Calculated properties

Q: What does r2SCAN give for a (101)-oriented PrPd₄Sb₂ surface in P4₂/mnm, tetragonal?
A: The surface energy γ is 1.18 J/m2.

Q: What does PBEsol give for a (011̄2)-oriented HgBi₂ surface in P3̄m1, trigonal (remark: perhaps lowered by a distortion)?
A: The surface energy γ is 0.35 J/m2.

Task: estimate the r2SCAN+rVV10 result for a (011̄1)-oriented Tl₃AsS₃ surface in R3m, rhombohedral.
Answer: surface energy γ 0.36 J/m2

Q: What does r2SCAN give for a (100)-oriented Nb₅GaSb₂ surface in I4/mcm, tetragonal?
A: The surface energy γ is 1.76 J/m2.

Task: estimate the r2SCAN+rVV10 result for a (101̄)-oriented Sc₂NiAs surface in P2₁/m, monoclinic.
Answer: surface energy γ 1.27 J/m2

Q: What does r2SCAN give for the (001) face of wadsleyite (dimagnesium silicate) in Imma, orthorhombic (remark: may be polar)?
A: The surface energy γ is 2.19 J/m2.

Task: estimate the r2SCAN result for a (202̄3)-oriented MgCu₂ surface in P6₃/mmc, hexagonal.
Answer: surface energy γ 1.44 J/m2

Q: What does r2SCAN give for a (101̄0)-oriented LaSnBO₅ surface in P3₁, trigonal?
A: The surface energy γ is 0.96 J/m2.